Calculated properties

* orthorhombic (Pca2_1) HfO2(111) ferroelectric capacitor with Ru(0001) electrodes at zero bias, 6 cation planes thick, hcp Ru strained to fit the film, abrupt single-domain model, polarization counted from cubic fluorite, with 1/2 O removed and 1/2 F added for each outermost cation at its top interface, polarized away from the top interface, at the interface that the polarization points away from: r²SCAN+rVV10 (remark: not checked against measurements) areal density of F(film)–Ru(electrode) contacts 2.2 per nm², minimum F(film)–Ru(electrode) interatomic distance d_min 2.10 Å, ⟨d⟩ of F(film)–Ru(electrode) contacts 2.10 Å, areal density of O(film)–Ru(electrode) contacts 4.5 per nm², minimum O(film)–Ru(electrode) interatomic distance d_min 2.11 Å, ⟨d⟩ of O(film)–Ru(electrode) contacts 2.17 Å